First-principles data

Q: What does PBEsol give for Mg4Sn2SiGeN8 (P1)?
A: The energy of mixing from Mg2SnSiN4 and Mg2SnGeN4 in the Pc structure is 0.812 meV/atom.